| crystal | space group | system | method | remark | result |
|---|---|---|---|---|---|
| cyclohexa-1,3-diene on the Rh(111) surface | - | 1.57 nm² cell, chd: 1,3-cyclohexadiene | optB88-vdW//rev-vdW-DF2 | not checked against measurements | mean adsorption energy per adsorbate at 0.6 per nm² (negative values mean binding) -2.36 eV; mean adsorption energy per adsorbate at 1.3 per nm² (negative values mean binding) -2.32 eV; mean adsorption energy per adsorbate at 1.9 per nm² (negative values mean binding) -2.30 eV; mean adsorption energy per adsorbate at 2.5 per nm² (negative values mean binding) -2.24 eV |
| HfO2:(La,Ta) in the polar Pca2₁ phase, on 6.25% and 6.25% of cation sites respectively | - | (001) film, 0% biaxial strain, Hf28La2Ta2O64 SQS cell, single domain, axis 1 = long axis, axis 3 ∥ P (fluorite reference) | r²SCAN | not checked against measurements | d33,f along the film normal -3.85 pm/V |
| Al1 N1 | - | point defect Sb_N, global-minimum configuration found for each charge state | r²SCAN | not checked against measurements | minimum eigenvalue of the elastic dipole tensor P(q = +1), electron chemical potential at the VBM (positive for a defect that expands the host) 28.2 eV; intermediate principal value of the elastic dipole tensor (positive = expansive) for charge state +1, Fermi level at the VBM 31.0 eV; largest principal value of the elastic dipole tensor in charge state +1 with the Fermi level at the VBM (positive for lattice expansion) 31.0 eV |
| Ca1 Pd1 Sn1 | Pnma | at the r2SCAN equilibrium geometry, lattice constants ordered b < a < c | r2SCAN + Boltzmann transport with a constant mean free path | this method missed its lab check | effective carrier density derived from the magnitude of the averaged Hall coefficient at 295 K 2.70 ×10²² cm⁻³; Hall mobility per nm of mean free path at 295 K 1.15 cm²/(V s) |
| RhSi growth on the Si-terminated (011) surface of MnP-type RhSi (lattice parameters b < a < c) by thermal ALD with RhF6 first, SiH4 second and H2 third | - | doses: 10 Pa for 2 s then 100 Pa for 10 s then 100 Pa for 10 s, with 5 s purges | a mean-field microkinetic model on r2SCAN+rVV10//rev-vdW-DF2 (worse than guessing on published processes) | this model missed its lab check; some by-products' volatility is assumed; saturation is unsure, as dense layers rebuild the surface; self-limited growth, off the film's composition | net areal density of Rh atoms added per cycle at 100 °C 3.6 atoms/nm²; net areal density of Si atoms added per cycle at 100 °C 1.4 atoms/nm² |
| Si dangling bond (backed by three N) with P in place of the Si near the interface of Si3N4 on the polar faces of GaN | - | 1.0 Å inside the a-Si3N4 layer, measured from interface 2 with the N-face (000-1) of GaN | HSE06 | one site in one model; not checked against measurements | passivation reaction energy (negative if exothermic) exchanging atoms with black P and Si (Fermi level at mid-gap of GaN) 2.15 eV |
| amorphous In-Ga-Zn oxide (In:Ga:Zn = 2:1:2) | - | Zn atom (bonded to 4 O at 1.95 to 1.99 Å), defect-free, quenched sample 1 | LAK on r2SCAN geometries | such values missed their lab check; a learned potential made the glass | ⁶⁷Zn C_Q -10.4 MHz |
| a single Co adatom on Si(100)-(2×1), with one H on each dimer atom | - | - | transition-state theory on r2SCAN+rVV10 | this method missed its lab check on barriers; a lower route may have been missed; it lies within the top layers, so is no ordinary adatom | hopping rate per path in the easiest direction at 25 °C 8.9e-17 s⁻¹; hopping rate per path in the easiest direction at 100 °C 6.6e-11 s⁻¹; hopping rate per path in the easiest direction at 250 °C 0.00033 s⁻¹; hopping rate per path in the easiest direction at 400 °C 1.7 s⁻¹ |
| aqueous conversion of [Ni(C2O4)(OH)(H2O)3]⁻ (octahedral, triplet, ligand bound by 2 carboxyl O) to [Ni(C2O4)(OH)(H2O)2]⁻ (square pyramidal, triplet, ligand bound by 2 carboxyl O) | - | balanced by liquid water; ligand, in any protonation state: oxalate | PBE0-D3(BJ)/SMD//B3LYP-D4 with no outer waters | not checked against measurements | ΔG⦵ at 25 °C 8.0 kJ mol⁻¹ |
| 4-layer stack of BN in Ab Bc Ca Ab stacking | - | stacking listed bottom to top, anions in uppercase | optB86b-vdW | not checked against measurements | E_VBM − E_vac (top side) -5.577 eV; conduction band edge Ec relative to the vacuum level on the upper side -1.543 eV |
| p(2×2)-O/Ir(111) (0.25 ML, fcc hollow) | - | C atom (bonded to H, C and N, and to O of the surface) of intact adsorbed pyrrole, at a coverage of 0.98/nm² | RPBE ΔSCF on r2SCAN+rVV10 geometries | not checked against measurements; a bond of the surface opens | core-level C 1s binding-energy shift (relative to C bonded to H, N and C in gaseous pyrrole, after adding the adsorbate-free surface's work function) 1.18 eV |
| 3C-SiC | F-43m | point defect Mg_C, q = +4, Mg displaced from the lattice site on relaxation, similar to a vacancy–interstitial complex | HSE06 | from a small supercell, whose images affect the defect strongly | Mg self-force constant along the softest principal axis 8.5 eV/Å²; intermediate principal on-site spring constant k_mid of magnesium 17.4 eV/Å²; on-site force constant of Mg along the stiffest direction 17.4 eV/Å² |